compound	space group	case	theory	remark	E$_f$ [eV]
ordered CdSe$_{0.5}$Te$_{0.5}$	Cm, No. 8	neutral Cd self-interstitial (Cd$_{\mathrm{i}}$), 32-atom cell, from the pure elements	r²SCAN+SOC	doubtful: it includes the strain energy of another functional's geometry	1.9
RuIr$_3$	P4/mmm, No. 123	neutral vacant Ru site (Va$_{\mathrm{Ru}}$), 32-atom cell, Ir-rich	PBEsol	-	2.5
MgPt$_6$Al	P4/mmm, No. 123	neutral vacant Al site (Va$_{\mathrm{Al}}$), 32-atom cell, from the pure elements	PET-OMat-S (machine-learned potential)	-	3.4
Hf$_2$Zr$_3$C$_2$N$_3$	Cm, No. 8	neutral vacant N site (Va$_{\mathrm{N}}$) (site 3 of 3), 30-atom cell, from the pure elements	r2SCAN	-	3.3
WIrRh$_2$	Amm2, No. 38	neutral Rh antisite on the W site (Rh$_{\mathrm{W}}$) (site 1 of 2), 32-atom cell, from the pure elements	HSE06	doubtful: it includes the strain energy of another functional's geometry	1.9
K2NaInBr4	P2/m	neutral Na vacancy, 32-atom cell, from the pure elements	LDA	doubtful: it includes the strain energy of another functional's geometry	3.3
double perovskite Ba$_2$ZnReO$_6$	-	neutral vacant O site (Va$_{\mathrm{O}}$), 40-atom cell, from the pure elements	r²SCAN+rVV10	-	5.0
Ca$_2$Zn$_3$GaGe$_4$	P-4m2, No. 115	neutral Zn antisite on the Ge site (Zn$_{\mathrm{Ge}}$) (site 3 of 3), 30-atom cell, from the pure elements	AM05	doubtful: it includes the strain energy of another functional's geometry	0.3